DFT results

Q: What does r2SCAN give for Sb-site Si (SiSb) in zincblende gallium antimonide (F-43m, cubic) (charge -1, Td symmetry)?
A: The average Si–Ga bond length (4 bonds of the defect Si, 64-site supercell, single k-point) is 2.431 Å and the net μ_spin is 0 μB.